DFT results

Co₄Ni₁₅Ga (No. 123)
functional: r2SCAN
4p-projected electron count per Ga site in the occupied bands: 2.6
occupied Ga 4p band center relative to the Fermi level: -4.49 eV

Cs₃CaIn₂Br₉ (No. 164)
functional: r2SCAN+rVV10
5p-projected electron count per Cs site in the occupied bands: 6.0
occupied Cs 5p band center relative to the Fermi level: -9.21 eV
5s-projected electron count per In site in the occupied bands: 1.4
occupied In 5s band center relative to the Fermi level: -4.76 eV
5p-projected electron count per In site in the occupied bands: 1.3
4p-projected electron count per Br site in the occupied bands: 5.6

TlCr(SO₄)₂ (No. 147)
functional: r2SCAN+U
3p-projected electron count per S site in the occupied bands: 1.2
band center ε_3p − E_VBM of occupied S states: -6.73 eV
2p-projected electron count per O site in the occupied bands: 4.9
band center ε_2p − E_VBM of occupied O states: -3.47 eV

NaTl₂PaSe₄ (No. 10)
functional: r2SCAN+rVV10
4p-projected electron count per Se site in the occupied bands: 4.5
band center ε_4p − E_VBM of occupied Se states: -2.10 eV

double perovskite Ba₂LuSbO₆
functional: r2SCAN
5p-projected electron count per Ba site in the occupied bands: 5.9
band center ε_5p − E_VBM of occupied Ba states: -10.51 eV
5d-projected electron count per Lu site in the occupied bands: 1.4
band center ε_5d − E_VBM of occupied Lu states: -2.55 eV
4f-projected electron count per Lu site in the occupied bands: 14
band center ε_4f − E_VBM of occupied Lu states: -1.46 eV

Bi2RuO6 (P42/mnm)
functional: r2SCAN
6s-projected electron count per Bi site in the occupied bands: 1.6
occupied Bi 6s band center relative to the Fermi level: -8.89 eV
6p-projected electron count per Bi site in the occupied bands: 1.2
occupied Bi 6p band center relative to the Fermi level: -4.96 eV
4d-projected electron count per Ru site in the occupied bands: 5.6
occupied Ru 4d band center relative to the Fermi level: -4.24 eV

Zr₃PdGa₃ (No. 12)
functional: r2SCAN
4p-projected electron count per Ga site in the occupied bands: 2.4
occupied Ga 4p band center relative to the Fermi level: -2.46 eV

Ce₃Al₂I₂ (No. 12)
functional: r2SCAN+rVV10
5d-projected electron count per Ce site in the occupied bands: 2.2
occupied Ce 5d band center relative to the Fermi level: -2.04 eV
4f-projected electron count per Ce site in the occupied bands: 1.2
occupied Ce 4f band center relative to the Fermi level: -0.59 eV
3p-projected electron count per Al site in the occupied bands: 2.2
occupied Al 3p band center relative to the Fermi level: -1.92 eV

Ti₂Ta₂C₃ (No. 12)
functional: r2SCAN
3d-projected electron count per Ti site in the occupied bands: 2.8
occupied Ti 3d band center relative to the Fermi level: -3.00 eV
5d-projected electron count per Ta site in the occupied bands: 3.8
2p-projected electron count per C site in the occupied bands: 3.3
occupied C 2p band center relative to the Fermi level: -4.10 eV

La₃Ru₂Ga₃ (No. 12)
functional: r2SCAN
4s-projected electron count per Ga site in the occupied bands: 1.2
occupied Ga 4s band center relative to the Fermi level: -6.08 eV
4p-projected electron count per Ga site in the occupied bands: 2.0
occupied Ga 4p band center relative to the Fermi level: -1.82 eV

Cu₇Ag (No. 12)
functional: r2SCAN
3d-projected electron count per Cu site in the occupied bands: 9.8
occupied Cu 3d band center relative to the Fermi level: -2.91 eV
4d-projected electron count per Ag site in the occupied bands: 9.8
occupied Ag 4d band center relative to the Fermi level: -5.47 eV

Sc₂Pt₉Bi (No. 123)
functional: r2SCAN
6p-projected electron count per Bi site in the occupied bands: 2.9
occupied Bi 6p band center relative to the Fermi level: -5.52 eV

Co2TeSeBr2 (Pmm2)
functional: r2SCAN+rVV10
3d-projected electron count per Co site in the occupied bands: 7.8
occupied Co 3d band center relative to the Fermi level: -1.58 eV
5s-projected electron count per Te site in the occupied bands: 1.8
occupied Te 5s band center relative to the Fermi level: -11.74 eV
5p-projected electron count per Te site in the occupied bands: 4.1
occupied Te 5p band center relative to the Fermi level: -3.60 eV

LaNi2Ga3 (Cmcm)
functional: r2SCAN
5d-projected electron count per La site in the occupied bands: 2.3
occupied La 5d band center relative to the Fermi level: -2.46 eV
4f-projected electron count per La site in the occupied bands: 0.2
occupied La 4f band center relative to the Fermi level: -1.75 eV
3d-projected electron count per Ni site in the occupied bands: 8.9
occupied Ni 3d band center relative to the Fermi level: -2.10 eV

Ba₂YWO₆ (No. 84)
functional: r2SCAN+U
2p-projected electron count per O site in the occupied bands: 5.0
band center ε_2p − E_VBM of occupied O states: -4.12 eV

Sc2CoNi3Si4 (P-4m2)
functional: r2SCAN
3p-projected electron count per Si site in the occupied bands: 3.1
occupied Si 3p band center relative to the Fermi level: -4.01 eV